Calculated properties

Crystal; Symmetry; System; Method; Remark; Result
Pd2Au3In2Si3; P2/m; -; PET-OMat-S (machine-learned potential); without LO-TO splitting; highest phonon wavenumber at q = 0 (without LO–TO splitting) 354 cm^-1
InAl4BN6; Cm; at a pressure of 3 GPa; PBE; -; "a 11.40 angstrom; b lattice parameter 3.111 angstrom; unit-cell edge length c 7.363 angstrom; mass per unit volume 4.181 g/cm^3; mean NN distance 1.806 angstrom; avg. NN distance at the In site (4 neighbors) 2.096 angstrom"